DFT results

## W2C (ditungsten carbide) (space group P-31m, trigonal), Pd in solid solution, Δμi ≤ 0 and vacancy E_f ≥ 0 as the only bounds on the rich limits, no limits from other compounds
RPBE on r2SCAN geometries results
remark: the same calculation in r2SCAN missed its lab check
equilibrium activation energy Q for diffusion via W vacancies in the W-rich limit, measured from its lowest-energy site: 4.11 eV
activation energy for W-vacancy-mediated diffusion at equilibrium under C-rich conditions, referenced to the most stable site: 4.06 eV

## WC (space group P-6m2), dissolved Au, rich limits set by the pure elements or spontaneous vacancies, ignoring other compounds
DFT (r2SCAN) results
remark: this method missed its lab check
equilibrium activation energy Q for diffusion via W vacancies in the W-rich limit, measured from its lowest-energy site: 9.58 eV
activation energy for W-vacancy-mediated diffusion at equilibrium under C-rich conditions, referenced to the most stable site: 9.12 eV

## WSi2 (tungsten disilicide) (space group I4/mmm, tetragonal), Rh in solid solution, Δμi ≤ 0 and vacancy E_f ≥ 0 as the only bounds on the rich limits, no limits from other compounds
DFT (r2SCAN) results
remark: this method missed its lab check; may not be converged with the cell's size; this route is in doubt
equilibrium activation energy Q for diffusion via W vacancies in the W-rich limit, measured from its lowest-energy site: 9.85 eV
activation energy for Si-vacancy-mediated diffusion at equilibrium under W-rich conditions, referenced to the most stable site: 3.06 eV
activation energy for W-vacancy-mediated diffusion at equilibrium under Si-rich conditions, referenced to the most stable site: 8.91 eV
equilibrium activation energy Q for diffusion via Si vacancies in the Si-rich limit, measured from its lowest-energy site: 4.93 eV